First-principles data

formula & symmetry & case & method & remark & substitutional energy [eV] \\
\hline
orthorhombic SnSi₃CGe₃ & Amm2, no. 38 & point defect In_Si (4-fold site), on 1 of 12 sublattice sites & AM05 & doubtful: it includes the strain energy of another functional's geometry & -0.69 \\
cubic ZrNi₄Ag & F-43m, no. 216 & point defect Cu_Ag, on 1 of 4 sublattice sites & HSE06 & - & -0.17 \\
monoclinic Ba₃Si₂As₄ & C2/c, no. 15 & point defect Sb_As (next to 2 Si), on 1 of 16 sublattice sites & r2SCAN+rVV10 & doubtful: it includes the strain energy of another functional's geometry & 0.63 \\
orthorhombic SrV₃O₇ & Pmmn, no. 59 & point defect Bi_V (9-fold site), on 1 of 12 sublattice sites & vdW-DF & doubtful: it includes the strain energy of another functional's geometry & 4.64 \\